According to PBE0-D3(BJ)//ωB97X-D3(BJ), the gas-phase dissociation PCl2(OtBu) → PCl(OtBu) + Cl (remark: not checked against measurements) has a bond cleavage energy at 0 K of 3.43 eV.
According to B2GP-PLYP-D3(BJ)//ωB97X-D3(BJ), vapor-phase Fe(CO)4(NH3) splitting into neutral Fe(CO)4 and NH3 fragments (remark: not checked against measurements; the double hybrid and the other functionals disagree; a ground state's spin is unsure; spin-contaminated) has a bond cleavage energy at 0 K of 2.28 eV.